DFT results

[r2SCAN] B2 TiCo: spin wave stiffness = 1030 meV Å², exchange stiffness = 14 pJ/m
[r²SCAN+rVV10] P6_3/mmc RhTe(10-10)/I4_1md NbP(001) junction (remark: the work of separation and contact potential missed their lab checks): work of separation = 1.32 J/m², contact potential = 0.21 eV
[r2SCAN] monoclinic CuBS2 (#4): rms displacement along one axis at 298 K (Cu) = 0.116 Å, rms displacement along one axis at 298 K (B) = 0.101 Å, rms displacement along one axis at 298 K (S) = 0.094 Å
[r²SCAN with HSE06 band edges] trigonal Bi2Mg4O9 (#165), W dopant on a Bi site (WBi), chemical potentials set by the host's decomposition products (remark: further charges may be stable): formation energy with Fermi level at valence band top (charge +1) = -1.76 eV